* 4H-SiC(11-20) slab with the remaining surface sites capped by H atoms, reaction CH3* + H* → CH2* + H2(g) (elimination from an adsorbed fragment; the group's H leaves with the other site's H) at two bonded surface atoms (Si-CH3 and C-H), A_cell = 1.07 nm²: r²SCAN+rVV10 Δμ_z per cell at the TS relative to the surface before reaction (z along the outward normal) -0.03 e Å
* β-Si3N4(0001) with NH2 at 6.0 × 10¹⁴ cm⁻² and NH at 6.0 × 10¹⁴ cm⁻², reaction N-H* + Al2Me6 → N-Al2Me5* + CH4 (first ligand exchange), A_cell = 1.50 nm²: r²SCAN+rVV10 difference in surface-normal dipole per cell, reacted surface without any gaseous product minus the step's starting surface (positive towards the vacuum) -0.37 e Å
* Si(111):H (1 H per top Si), etch step (*Si)Si(OH)3 + H(g) → *Si• + SiH(OH)3(g) (H• breaking the last Si-Si back bond), A_cell = 1.15 nm²: r²SCAN+rVV10 (remark: a state is metallic, and so sensitive to the k-mesh) transition-state shift in the cell's outward dipole moment, referenced to the surface before the step 0.06 e Å, Hirshfeld atomic charge q(H) of the reacting atom at the TS -0.06 e
* α-cristobalite SiO2(101) surface with a coverage of 4.9 Cl/nm², etch step (*O)SiCl3 + HCl(g) + H2O(g) → *OH + H2O(g) + SiCl4(g) (HCl breaking the last Si-O back bond, with H2O as the proton's relay; once the site has reacted with 2 HCl), A_cell = 1.63 nm²: r²SCAN+rVV10 shift in the out-of-plane dipole per cell relative to the pre-step surface (positive toward vacuum, after reaction and loss of any volatile product) -0.08 e Å
* AlN(10-10) slab, otherwise clean, reaction AlCl3(g) + NH2* → NH(AlCl2)* + HCl(g) (exchange with a surface group; the two bonds swap partners) at a surface Al atom, with H bonded to a neighboring N, cell area 1.23 nm²: r²SCAN+rVV10 difference in surface-normal dipole per cell, reacted surface without any gaseous product minus the step's starting surface (positive towards the vacuum) -0.23 e Å
* hydroxylated α-Al2O3(0001) slab carrying 15.3 bridging OH groups per square nanometre, reaction O-H* + Si3H8 → O-SiH2(SiH3)* + SiH4 (first ligand exchange), A_cell = 1.37 nm²: r²SCAN+rVV10 difference in surface-normal dipole per cell, reacted surface without any gaseous product minus the step's starting surface (positive towards the vacuum) -0.42 e Å
* amorphous Si2N2O with NH2, OH and NH surface densities of 1.7, 3.4 and 3.4 nm⁻², respectively, etch step (*N)(*O)2SiF + HF(g) → (*N)(*O)SiF2 + *OH (HF breaking the Si-O back bond), at the reacting Si, whose initial neighbours F, O, O and N sit at 1.59, 1.62, 1.62 and 1.70 Å, with cleavage of the 1.62 Å bond, lateral cell area 1.18 nm²: r²SCAN+rVV10 (remark: its edge-sharing tetrahedra may be unusually reactive; one patch of a glass that a learned potential made; one site of one small amorphous model; the surface is metastable, as it has a lower form) change in the slab's outward dipole per simulation cell from the unreacted surface to the products before desorption 0.07 e Å
* hydroxylated rutile SnO2(110), with 4.7 terminal OH and 4.7 bridging OH per nm², etch step *Sn + *OH + HBr(g) → *Sn-Br + H2O(g) (HBr turning OH into H2O), A_cell = 1.29 nm²: r²SCAN+rVV10 (remark: sensitive to the slab's thickness; the saddle covers only a later part of the step) transition-state shift in the cell's outward dipole moment, referenced to the surface before the step -0.24 e Å
* otherwise hydrogen-covered, 2×1-reconstructed (001) surface of silicon, reaction CH3* + H* → CH4(g) (recombinative desorption) at facing atoms of two dimer rows (Si-CH3 and Ge-H), A_cell = 2.36 nm²: r²SCAN+rVV10 Δμ_z per cell at the TS relative to the surface before reaction (z along the outward normal) 0.03 e Å, Hirshfeld atomic charge q of the Ge reaction center at the transition state 0.03 e, Hirshfeld atomic charge q of the Si reaction center at the transition state 0.07 e, Hirshfeld atomic charge q of the H reaction center at the transition state -0.01 e, Hirshfeld atomic charge q of the C reaction center at the transition state -0.13 e, difference in surface-normal dipole per cell, reacted surface without any gaseous product minus the step's starting surface (positive towards the vacuum) -0.13 e Å
* GaN(10-10), with one F on each top Ga and one H on each top N, etch step *Ga + *NH2 + HF(g) → *Ga-F + NH3(g) (HF turning NH2 into NH3; once the site has reacted with 1 HF), 0.99 nm² cell: r²SCAN+rVV10 shift in the out-of-plane dipole per cell relative to the pre-step surface (positive toward vacuum, after reaction and loss of any volatile product) 0.02 e Å
* bare monoclinic ZrO2(-111), reaction GaMe3 → GaMe2* + Me* (dissociative adsorption), A_cell = 1.33 nm²: r²SCAN+rVV10 (remark: the saddle may be that of another motion) Δμ_z per cell at the TS relative to the surface before reaction (z along the outward normal) 0.12 e Å
* H-saturated diamond(111) with every topmost C atom capped by one H, etch step F2(g) → 2 F (near the surface, with no covalent bond to it), with none of the surface's bonds parted, where those two aren't free atoms, but lie 2.0 Å apart as the molecule's anion (the first reaction of F2 near the C-C back bond of (*C)3CH), A_cell = 0.88 nm²: r²SCAN+rVV10 (remark: a state is metallic, and so sensitive to the k-mesh; the gas has taken charge in one state, which semilocal DFT tends to put too low) change in the slab's outward dipole per simulation cell from the unreacted surface to the products before desorption -1.44 e Å
* dimerized Ge(100)-(2×1) with one terminal Ge-Br bond per dimer atom, etch step (*Ge)GeBr3 + Cl2(g) → *GeCl + GeBr3Cl(g) (Cl2 breaking the last Ge-Ge back bond; once the site has reacted with 2 Br2), A_cell = 1.28 nm²: r²SCAN+rVV10 (remark: includes the strain of a crowded layer; may include the relief of strain in an etched pit) shift in the out-of-plane dipole per cell relative to the pre-step surface (positive toward vacuum, after reaction and loss of any volatile product) 0.10 e Å
* bare Cu2O(111), reaction TiCl4 → TiCl3* + Cl* (dissociative adsorption), 1.24 nm² cell: r²SCAN+rVV10 (remark: other bonds change too) Δμ_z per cell at the TS relative to the surface before reaction (z along the outward normal) -0.14 e Å, Δμ (outward, per cell), adsorbed products minus pre-step surface -0.07 e Å
* pristine rutile GeO2(110), etch step SOCl2(g) → Cl (on 1 Ge) + SOCl (on 1 Ge and 1 O) (SOCl2 breaking its S-Cl bond), A_cell = 1.07 nm²: r²SCAN+rVV10 (remark: sensitive to the slab's thickness) change in the slab's outward dipole per simulation cell from the unreacted surface to the products before desorption 0.15 e Å